Simulation summary

r2SCAN+rVV10 gives CeAg3Cl8 (space group #166) a silver electric field gradient (Vzz) of -2.00 ×10²¹ V/m² and a silver electric field gradient (EFG) asymmetry parameter of 0.79.